First-principles data

a Ga vacancy with added 2 H near the interface of amorphous Al2O3 on amorphous InGa3Zn2O8, 2.2 Å into the amorphous InGa3Zn2O8 from interface 1 by r2SCAN (remark: one site in one model; includes a wider rearrangement of the stack; not checked against measurements) -> binding energy (positive if bound) relative to 2 separate atoms of interstitial H 5.5 Å into the amorphous InGa₃Zn₂O₈, Fermi level at the VBM of amorphous InGa₃Zn₂O₈ -0.31 eV